Simulation summary

Task: estimate the DFT-PBE result for a neutral single vacancy in gray antimony (Sb) (32-atom simulation cell).
Answer: DOS near E_F (about ±0.4 eV) 0.330 states/eV per atom